Calculated properties

| Compound | Symmetry | Case | Method | off-centre shift of zinc relative to the lattice site [Å] |
|---|---|---|---|---|
| bixbyite In2O3 | Ia-3 | Zn on In's site, C2-symmetric In site, charge -1 | DFT (r2SCAN) | 0.03 |
| monoclinic zirconium(IV) oxide | - | $\mathrm{Zn_{Zr}}$, charge -2 | DFT (r2SCAN) | 0.13 |
| cubic diamond (carbon) | - | $\mathrm{Zn_{C}}$, charge +1, 3 unpaired electrons | DFT (r2SCAN) | 0.00 |